TiSi3C4 in Amm2, ε_[010] = +2.25%, uniaxial by PBEsol+DMFT => maximum PM-phase persistent d-shell moment 0.000 Bohr magnetons, largest instantaneous d-electron local moment 1.435 Bohr magnetons
Sr2CrNbO6 (strontium chromium niobium oxide) in C2/m by PBEsol+DMFT (remark: not the ground state) => maximum PM-phase persistent d-shell moment 2.879 Bohr magnetons, largest instantaneous d-electron local moment 3.039 Bohr magnetons
Ti2Co intermetallic in I4/mcm by PBEsol+DMFT => maximum PM-phase persistent d-shell moment 0.180 Bohr magnetons, largest instantaneous d-electron local moment 1.651 Bohr magnetons, effective mass enhancement 1.247
Ba2ZrPdO6 (barium zirconium palladium oxide) in Fm-3m by PBEsol+DMFT => maximum PM-phase persistent d-shell moment 0.000 Bohr magnetons, largest instantaneous d-electron local moment 1.103 Bohr magnetons
PdAgO2 (palladium silver oxide) in Pmmm by PBEsol+DMFT => maximum PM-phase persistent d-shell moment 0.030 Bohr magnetons, largest instantaneous d-electron local moment 0.869 Bohr magnetons, effective mass enhancement 1.016
MgSc3Fe2 intermetallic in P4/mmm by PBEsol+DMFT => maximum PM-phase persistent d-shell moment 0.429 Bohr magnetons, largest instantaneous d-electron local moment 1.727 Bohr magnetons, effective mass enhancement 1.356
OsRuP4 in P2/m by PBEsol+DMFT => maximum PM-phase persistent d-shell moment 0.031 Bohr magnetons, largest instantaneous d-electron local moment 1.403 Bohr magnetons
W5Mo3 intermetallic in Pm by PBEsol+DMFT => maximum PM-phase persistent d-shell moment 0.083 Bohr magnetons, largest instantaneous d-electron local moment 1.748 Bohr magnetons, effective mass enhancement 1.044
Zr4VWN6 (zirconium vanadium tungsten nitride) in C2/m by PBEsol+DMFT (remark: not the ground state) => maximum PM-phase persistent d-shell moment 2.387 Bohr magnetons, largest instantaneous d-electron local moment 2.664 Bohr magnetons
CrS2 (chromium sulfide) in Pa-3 by PBEsol+DMFT => maximum PM-phase persistent d-shell moment 2.621 Bohr magnetons, largest instantaneous d-electron local moment 2.991 Bohr magnetons
YPd2B2C in I4/mmm by PBEsol+DMFT => maximum PM-phase persistent d-shell moment 0.016 Bohr magnetons, largest instantaneous d-electron local moment 0.844 Bohr magnetons, effective mass enhancement 1.019
TiNb2N3 (titanium niobium nitride) in P6_3mc by PBEsol+DMFT => maximum PM-phase persistent d-shell moment 0.126 Bohr magnetons, largest instantaneous d-electron local moment 1.664 Bohr magnetons, effective mass enhancement 1.108
NiPt2Se6 (nickel platinum selenide) in R-3 by PBEsol+DMFT => maximum PM-phase persistent d-shell moment 0.187 Bohr magnetons, largest instantaneous d-electron local moment 1.099 Bohr magnetons, effective mass enhancement 1.147
VPt3Zn2 in P4/mmm by PBEsol+DMFT => maximum PM-phase persistent d-shell moment 0.481 Bohr magnetons, largest instantaneous d-electron local moment 1.981 Bohr magnetons, effective mass enhancement 1.282
Mn2Fe3 intermetallic in C2/m by PBEsol+DMFT => maximum PM-phase persistent d-shell moment 1.527 Bohr magnetons, largest instantaneous d-electron local moment 2.409 Bohr magnetons
cubic NbC by PBEsol+DMFT => maximum PM-phase persistent d-shell moment 0.079 Bohr magnetons, largest instantaneous d-electron local moment 1.654 Bohr magnetons, effective mass enhancement 1.058
SrCuO2 in Cmcm, +1.2% shear strain between [010] and [001] by PBEsol+DMFT => maximum PM-phase persistent d-shell moment 0.794 Bohr magnetons, largest instantaneous d-electron local moment 0.922 Bohr magnetons
SbCrO3 in R3c by PBEsol+DMFT => maximum PM-phase persistent d-shell moment 2.894 Bohr magnetons, largest instantaneous d-electron local moment 3.033 Bohr magnetons
RhBiS (rhodium bismuth sulfide) in P2_13 by PBEsol+DMFT => maximum PM-phase persistent d-shell moment 0.030 Bohr magnetons, largest instantaneous d-electron local moment 1.168 Bohr magnetons
Nb2GaC (niobium gallium carbide) in R3m by PBEsol+DMFT => maximum PM-phase persistent d-shell moment 0.074 Bohr magnetons, largest instantaneous d-electron local moment 1.693 Bohr magnetons, effective mass enhancement 1.077
ZrMnFeP2 (zirconium manganese iron phosphide) in F222 by PBEsol+DMFT => maximum PM-phase persistent d-shell moment 0.216 Bohr magnetons, largest instantaneous d-electron local moment 1.808 Bohr magnetons, effective mass enhancement 1.238
Mo2STe3 in P-3m1, under biaxial strain of -1% in the (0001) plane by PBEsol+DMFT => maximum PM-phase persistent d-shell moment 0.076 Bohr magnetons, largest instantaneous d-electron local moment 1.776 Bohr magnetons
TaNi intermetallic in P4/nmm by PBEsol+DMFT => maximum PM-phase persistent d-shell moment 0.035 Bohr magnetons, largest instantaneous d-electron local moment 1.041 Bohr magnetons, effective mass enhancement 1.106
TiGaSi (titanium gallium silicide) in Cmcm by PBEsol+DMFT => maximum PM-phase persistent d-shell moment 0.119 Bohr magnetons, largest instantaneous d-electron local moment 1.637 Bohr magnetons, effective mass enhancement 1.127